Simulation summary

We ran r2SCAN-D4//ωB97X-D3(BJ) on the gas-phase ligand exchange via proton transfer InCl3 + CH3C(O)OH → In(CH3C(O)O)Cl2 + HCl (remark: the same calculation in ωB97M-V missed its lab check on activation energies; the saddle lies below the separated products) and found that its Δ‡H at 298 K (singlet PES, referenced to separated reactants) is -20.0 kJ/mol.
When the gas-phase protolysis SiH(CH3)3 + HBr → SiHBr(CH3)2 + CH4 is calculated with PW6B95-D3(BJ)//ωB97X-D3(BJ) (remark: the same calculation in ωB97M-V missed its lab check on activation energies), the Δ‡H at 298 K (singlet PES, referenced to separated reactants) is 129.9 kJ/mol.
We ran PBE0-D3(BJ)//ωB97X-D3(BJ) on the gas-phase reaction WF6 + Si(OH)(OSiH3)3 → W(OH)F5 + SiF(OSiH3)3 (second reactant: a molecular model of a lone silanol; surface modeled: silica) (remark: not checked against measurements; a lower saddle may exist) and found that its Δ‡H at 298 K (singlet PES, referenced to separated reactants) is 60.5 kJ/mol.
When the gas-phase reaction GeH3NH2 + NH3 → GeH2(NH2)2 + H2 is calculated with ωB97M-V//ωB97X-D3(BJ) (remark: this method missed its lab check on activation energies), the Δ‡H at 298 K (singlet PES, referenced to separated reactants) is 177.4 kJ/mol.
We ran PW6B95-D3(BJ)//ωB97X-D3(BJ) on the gas-phase protolysis Sc(acac)3 + HCl → Sc(acac)2Cl + Hacac (Hacac: acetylacetone (enol), acac: acetylacetonate) (remark: the same calculation in ωB97M-V missed its lab check on activation energies; the saddle lies below the separated products) and found that its Δ‡H at 298 K (singlet PES, referenced to separated reactants) is 1.0 kJ/mol.
We ran ωB97M-V//ωB97X-D3(BJ) on the vapor-phase ligand metathesis of Ti(CH3)Cl3 with BCl3 giving TiCl4 and BCl2CH3 (remark: not checked against measurements) and found that its Δ‡H at 298 K (singlet PES, referenced to separated reactants) is 76.2 kJ/mol.
We ran PBE0-D3(BJ)//ωB97X-D3(BJ) on the gas-phase protolysis Ru(C2H5)Cp(CO)2 + CH3CH2OH → Ru(CH3CH2O)Cp(CO)2 + C2H6 (remark: the same calculation in ωB97M-V missed its lab check on activation energies) and found that its Δ‡H at 298 K (singlet PES, referenced to separated reactants) is 195.3 kJ/mol.
We ran r2SCAN-D4//ωB97X-D3(BJ) on the gas-phase protolytic ligand exchange SiH2(N(CH3)2)(OCH3) + CH3OH → SiH(N(CH3)2)(OCH3)2 + H2 (remark: the same calculation in ωB97M-V missed its lab check on activation energies) and found that its Δ‡H at 298 K (singlet PES, referenced to separated reactants) is 86.1 kJ/mol.
When the gas-phase ligand exchange GaF3 + SiH2I2 → GaF2I + SiH2FI is calculated with PBE0-D3(BJ)//ωB97X-D3(BJ) (remark: not checked against measurements), the Δ‡H at 298 K (singlet PES, referenced to separated reactants) is -43.4 kJ/mol.
We ran PW6B95-D3(BJ)//ωB97X-D3(BJ) on the gas-phase ligand exchange Co(acac)2 + SiH(CH3)3 → CoH(acac) + Si(CH3)3(OC(CH3)(CHC(CH3)(O))) (acac: acetylacetonate) (remark: not checked against measurements; the saddle lies below the separated products) and found that its enthalpy of activation at 298 K relative to the separated reactants on the quartet path is 85.8 kJ/mol.
We ran PW6B95-D3(BJ)//ωB97X-D3(BJ) on the gas-phase protolysis Ta(CH3)3Cl2 + N2H4 → Ta(NH2NH)(CH3)2Cl2 + CH4 (remark: the same calculation in ωB97M-V missed its lab check on activation energies) and found that its Δ‡H at 298 K (singlet PES, referenced to separated reactants) is 13.9 kJ/mol.
When the gas-phase protolysis Pt(MeCp)(CH3)2F + HF → Pt(MeCp)(CH3)F2 + CH4 is calculated with PBE0-D3(BJ)//ωB97X-D3(BJ) (remark: the same calculation in ωB97M-V missed its lab check on activation energies; part of the path wasn't followed, so the barrier may be higher), the Δ‡H at 298 K (singlet PES, referenced to separated reactants) is 141.9 kJ/mol.
When the gas-phase reaction TaFI4 + HF → TaF2I3 + HI is calculated with ωB97M-V//ωB97X-D3(BJ) (remark: this method missed its lab check on activation energies), the Δ‡H at 298 K (singlet PES, referenced to separated reactants) is -1.1 kJ/mol.
When the gas-phase silylation MoH2Cp2 + Si2Cl6 → MoH(SiCl3)Cp2 + SiHCl3 is calculated with PBE0-D3(BJ)//ωB97X-D3(BJ) (remark: not checked against measurements; part of the path wasn't followed, so the barrier may be higher), the Δ‡H at 298 K (singlet PES, referenced to separated reactants) is 60.9 kJ/mol.
When the gas-phase reaction TaHBr4 + H2 → TaH2Br3 + HBr is calculated with PW6B95-D3(BJ)//ωB97X-D3(BJ) (remark: the same calculation in ωB97M-V missed its lab check on activation energies; the saddle lies below the separated products), the Δ‡H at 298 K (singlet PES, referenced to separated reactants) is 132.1 kJ/mol.
We ran PW6B95-D3(BJ)//ωB97X-D3(BJ) on the gas-phase ligand exchange via proton transfer VCl4 + (CH3)3CNH2 → V((CH3)3CNH)Cl3 + HCl (remark: the same calculation in ωB97M-V missed its lab check on activation energies) and found that its activation enthalpy at 298 K relative to the separated reactants on the doublet surface is 34.6 kJ/mol.
When the gas-phase ligand exchange via proton transfer In(CH3)3 + CH3CH(CH3)OH → In(CH3CH(CH3)O)(CH3)2 + CH4 is calculated with PW6B95-D3(BJ)//ωB97X-D3(BJ) (remark: the same calculation in ωB97M-V missed its lab check on activation energies), the Δ‡H at 298 K (singlet PES, referenced to separated reactants) is 31.9 kJ/mol.
When the gas-phase ligand exchange via proton transfer Co(CH2CHCH2)(CO)3 + (CH3)2NNH2 → Co(CH3N(CH3)NH)(CO)3 + CH3CHCH2 is calculated with r2SCAN-D4//ωB97X-D3(BJ) (remark: the same calculation in ωB97M-V missed its lab check on activation energies), the Δ‡H at 298 K (singlet PES, referenced to separated reactants) is 74.3 kJ/mol.
We ran r2SCAN-D4//ωB97X-D3(BJ) on the gas-phase reaction SiFI3 + HI → SiI4 + HF (remark: the same calculation in ωB97M-V missed its lab check on activation energies) and found that its Δ‡H at 298 K (singlet PES, referenced to separated reactants) is 177.3 kJ/mol.
When the gas-phase abstraction MoO2(acac)2 + OH → MoO2(CH3C(O)CHC(CH2)O)(acac) + H2O (acac: acetylacetonate) is calculated with PBE0-D3(BJ)//ωB97X-D3(BJ) (remark: the same calculation in ωB97M-V missed its lab check on activation energies), the activation enthalpy at 298 K relative to the separated reactants on the doublet surface is -25.7 kJ/mol.
We ran PW6B95-D3(BJ)//ωB97X-D3(BJ) on the gas-phase reaction BCl3 + CH3CH2OH → BCl2OCH2CH3 + HCl (remark: the same calculation in ωB97M-V missed its lab check on activation energies) and found that its Δ‡H at 298 K (singlet PES, referenced to separated reactants) is 20.4 kJ/mol.
When the gas-phase reaction W(CH3)6 + N2H4 → W(NH2NH)(CH3)5 + CH4 is calculated with r2SCAN-D4//ωB97X-D3(BJ) (remark: the same calculation in ωB97M-V missed its lab check on activation energies), the Δ‡H at 298 K (singlet PES, referenced to separated reactants) is 46.9 kJ/mol.
We ran ωB97M-V//ωB97X-D3(BJ) on the gas-phase insertion reaction of GeH2 with GeCl4 giving GeH2ClGeCl3 (remark: this method missed its lab check on activation energies) and found that its Δ‡H at 298 K (singlet PES, referenced to separated reactants) is -5.2 kJ/mol.
We ran ωB97M-V//ωB97X-D3(BJ) (ωB97X-V for some structures) on the gas-phase reaction MoOCl4 + Si(OCH3)(OSiH3)3 → Mo(OSi(OSiH3)3)(CH3O)Cl4 (second reactant: a molecular model of a methoxy group; surface modeled: silica) (remark: not checked against measurements) and found that its Δ‡H at 298 K (singlet PES, referenced to separated reactants) is 64.7 kJ/mol.